DFT results

crystal; space group; case; measured; method; remark; result
the gas-phase dissociative electron attachment e⁻ + SiMe2(OSiMe3) → SiMe2 + OSiMe3⁻; -; -; -; PBE0-D3(BJ)//ωB97X-D3(BJ); not checked against measurements; thermochemical threshold Eth(0 K) 1.84 eV
Si(100)-(2×1) surface with every surface dimer terminated by one H per atom; -; "etch step (*Si)SiCl3 → *SiCl + SiCl2(g) (SiCl2 leaving; once the site has reacted with 2 HCl), 1.18 nm² surface cell"; -; rev-vdW-DF2//r²SCAN+rVV10; r2SCAN+rVV10 missed its lab check on desorption; "reaction energy to the separated products 1.60 eV; energy change on desorption of the gaseous product 0.37 eV"
amorphous In-Ga oxide (In:Ga = 1:1); -; "In atom (bonded to 6 O; 2.84 Å from the defect) at an O vacancy holding two H (charge 0; as two H on metals; the missing O was bonded to 1 In and 2 Ga; nearest metals Ga at 1.8 Å, In at 2.1 Å, Ga at 2.9 Å, Ga at 3.0 Å and Ga at 3.3 Å)"; -; r²SCAN; "not checked against measurements; a learned potential made the glass; includes a lasting rearrangement of the glass; with the core hole its sign may differ"; "initial-state ΔBE(In 1s) vs. the In mean in the defect-free film -0.02 eV; initial-state In 1s core-level binding energy shift relative to the same atom in the defect-free structure 0.07 eV"
aqueous cleavage of the Ti-N bond of Ti(NH2)3-NHTi(NH2)3 (a cluster model of a nitrogen-rich nitride of Ti) by F⁻; -; 3 additional explicit waters, etchant concentration 1 mol/L, via initial coordination of the entering group to the metal; -; r²SCAN-D4/SMD//B3LYP-D4; "this method missed its lab check; includes the metal's uptake of water; the metal may hold too few waters; forms with a further bridge, which can be much lower, were left out"; "reactant-complex free energy at 25 °C, referenced to the free reactants -268.9 kJ mol⁻¹; ΔG‡(TS1) vs. separated reactants (Ti–F formation, 25 °C) -254.6 kJ mol⁻¹; Gibbs free energy change from the separated reactants to the bond-intact intermediate bearing a new non-water ligand on the metal center at 25 °C -305.0 kJ mol⁻¹; Gibbs free energy of the product complex relative to the separated reactants at 25 °C -293.7 kJ mol⁻¹"
Hf0.5Zr0.5O2 (polar orthorhombic Pca2₁) doped with La on 6.25% of the cation sublattice and charge-balanced by vacancies on 1.56% of O sites; -; 0 GPa, one Hf15Zr15La2O63 quasirandom supercell, spatially uniform +P to −P switching, cross-plane oxygen motion through Pbcm; -; HSE06 on r²SCAN+rVV10 geometries; not checked against measurements; energy barrier for polarization reversal 164.3 meV per formula unit
Ni7Lu3B2; P63/mmc; -; a = 5.015, c = 14.18 Å (298 K); r²SCAN; -; "length of lattice vector a 4.973 Å; lattice parameter c 14.083 Å"
regular Si-Si bond near the Si(001)/SiO2 interface (nitrided SiO2); -; 1.2 Å into the Si from interface 1, total charge 0, reaction: Si-Si + H2 → Si-H + H-Si; -; r²SCAN+rVV10 + transition-state theory with a kT/h prefactor; "one path at one site in one model; not checked against measurements"; "log10(kf/s⁻¹) with zero-point energy correction at 125 °C -14.3; log10(kf/s⁻¹) with zero-point energy correction at 400 °C -3.0; common logarithm of the zero-point-corrected back-reaction rate in s⁻¹ at 125 °C -0.5; common logarithm of the zero-point-corrected back-reaction rate in s⁻¹ at 400 °C 5.2"
gas-phase ion-pair formation e⁻ + Zn(iBu) → Zn⁺ + iBu⁻ + e⁻; -; -; -; PBE0-D3(BJ)//ωB97X-D3(BJ); not checked against measurements; thermochemical threshold Eth(0 K) 9.93 eV
bare α-Al2O3(0001); -; "F atom (in F5Mo; bonded to Mo; one of 2 alike) of the adsorbed product of the step MoF6 → MoF5* + F*, coverage 0.73 per nm²"; -; r²SCAN ΔSCF on r²SCAN+rVV10 geometries; "not checked against measurements; the product may have lower forms; less sure, as electrons probably drifted into a level that the hole pulls down"; "ΔBE(F 1s) vs. F bonded to Mo in MoF6(g) -3.50 eV; F 1s final-state shift (screening part only) vs. Mo-bonded F in MoF6(g) -1.73 eV"
SnAuCu; I4/mmm; -; -; RPBE; not checked against measurements; "aa component of the squared intraband plasma frequency, (ħω_p,aa)² 54.8 eV²; c-axis Drude plasma energy squared 36.2 eV²"
bare copper(111); -; inhibitor layer of pyrrole (bound by pyrrole → C4H4N* + ½ H2), 1.48 nm² supercell; -; RPBE//r²SCAN+rVV10; "r2SCAN+rVV10 missed its lab check on layers' densities and losses; the full layer is unfavourable at 200 °C and 100 Pa"; coverage at saturation, defined by site exhaustion or by further molecules gaining over 0.5 eV less than the first 4.0 molecules per nm²
hafnon (HfSiO4); -; Mo dopant on a Si site; -; HSE06; "less sure for a partly filled d or f shell; the host's gap may be too narrow"; "(1-/3-) thermodynamic transition level above the valence band edge 6.45 eV; (1-/3-) thermodynamic transition level below the conduction band edge 0.77 eV"
m-HfO2; -; interstitial H neighboring a Zr dopant on a Hf site, M_tot = 0 μ_B at q = +1, M_tot = 1 μ_B at q = 0; -; DD-r²SCAN; "one charge is never the lowest (negative U); from an extrapolated curve; such values missed their lab check"; "Franck–Condon energy EFC in final charge state 0, from the ground-state geometry of initial charge state +1 0.85 eV; Huang–Rhys factor S for relaxation in charge state 0 from the geometry of charge state +1 18"
Zr-doped SrTiO3 perovskite (1 Zr replacing Ti per 4 f.u.); -; coherent (110) film on SrRuO3, SG P1, axes apc ≤ bpc, monodomain, 0 K, const. strain; -; LDA; "the same calculation in r2SCAN+rVV10 missed its lab check; a very soft mode makes the permittivity uncertain normal to the film; for one orientation of the dopants; the cell is polar, so this may be a frozen ferroelectric's response; omits the quantum motion that keeps real SrTiO3 non-polar"; "mean static dielectric constant ε0 148; out-of-plane static dielectric constant 173; εa(0) 131; static permittivity εb 194; c-axis static dielectric constant 121"
amorphous InGaZnO4 of low density (4.75 g/cm³); -; "O atom (bonded to 2 In and 1 Ga; 3.01 Å from the defect) at an O vacancy (charge 0; the missing O was bonded to 2 In and 1 Ga; nearest metals Ga at 1.6 Å, In at 1.8 Å, In at 2.4 Å, Ga at 3.4 Å and In at 3.6 Å)"; -; LAK on r²SCAN geometries; "such values missed their lab check; a learned potential made the glass"; C_Q(¹⁷O) 4.34 MHz
substitutional O at the Mo site 4.1 Å below the Si-terminated Mo3Si(110) surface; -; O moves off-site on relaxation; -; RPBE on rescaled rev-vdW-DF2 geometries; the same calculation in rev-vdW-DF2 missed its lab check on pure metals; energy to replace one molybdenum atom with oxygen, using gaseous H2O minus H2 as the source and solid molybdenum as the sink 3.19 eV